compound	symmetry	case	method	remark	result
silver zinc indium sulfide (AgZn<sub>2</sub>InS<sub>4</sub>)	I-42m	-	r2SCAN meta-GGA	-	electronic permittivity 5.99; ionic permittivity 3.16; refractive index 2.45; birefringence 0.025; reflectance below the gap 0.176; electronic polarisability 26.2 Å³ per formula unit
orthorhombic perovskite sodium nickel trifluoride	-	-	r2SCAN+U	-	vibrational free energy (50 K) 48 meV/atom; vibrational free energy (100 K) 46 meV/atom; vibrational free energy (200 K) 35 meV/atom; vibrational free energy (298 K) 14 meV/atom; vibrational free energy (600 K) -89 meV/atom; vibrational free energy (1000 K) -284 meV/atom
barium magnesium silicide (Ba<sub>3</sub>MgSi<sub>2</sub>)	Ibam	calculated at 600 K	r2SCAN meta-GGA	-	cubic forces at classical thermal displacements percent of harmonic 29; four phonon percent of heat carrying phonons scattering 15; tunnelling percent of conductivity 18
barium hexafluorostannate	Cmme	-	r2SCAN meta-GGA	has imaginary modes	most imaginary phonon frequency -24 cm-1; highest phonon frequency 590 cm-1; highest longitudinal phonon frequency at gamma 588 cm-1
potassium cobalt selenide (K<sub>2</sub>CoSe<sub>2</sub>)	Ibam	-	HSE06 hybrid DFT	-	electronic permittivity 4.09; refractive index 2.02; birefringence 0.260; reflectance below the gap 0.114; electronic polarisability 17.1 Å³ per formula unit
GaPSe2S2	P222	-	r2SCAN+rVV10	without LO-TO splitting	highest zone-center phonon frequency 545 cm-1
barium copper gallium sulfide (Ba<sub>2</sub>CuGaS<sub>4</sub>)	P2<sub>1</sub>/m	calculated at 300 K	r2SCAN meta-GGA	-	cubic forces at classical thermal displacements percent of harmonic 23; four phonon percent of heat carrying phonons scattering 29; tunnelling percent of conductivity 23
beta-trilithium tantalate	C2/c	p-type conduction	HSE06 with spin–orbit coupling	-	Seebeck coefficient at 600 K (doping 1e+18 per cm³) 838 μV/K; Seebeck coefficient at 600 K (doping 1e+19 per cm³) 639 μV/K; Seebeck coefficient at 600 K (doping 1e+20 per cm³) 442 μV/K; Seebeck coefficient at 600 K (doping 1e+21 per cm³) 249 μV/K
Mo3Se2S4	P3m1	-	r2SCAN+rVV10 and r2SCAN	-	strongest infrared line 294 cm-1; strongest infrared line's intensity 96.6 km/mol; total infrared intensity 181 km/mol; highest polar longitudinal frequency 466 cm-1
CoGa(BO<sub>3</sub>)<sub>2</sub>	R-3	calculated at 600 K	r2SCAN+U	-	lattice thermal conductivity (a) 14 W/(m K); lattice thermal conductivity (b) 14 W/(m K); lattice thermal conductivity (c) 12 W/(m K)
magnesium nickel fluoride (MgNiF<sub>4</sub>)	I4<sub>1</sub>md	-	r2SCAN+U and HSE06	-	static dielectric constant 5.0
Na3TlO2	Pnma	-	r2SCAN meta-GGA	-	percent change of axes for 1 percent of volume (a) 0.30; percent change of axes for 1 percent of volume (b) 0.32; percent change of axes for 1 percent of volume (c) 0.39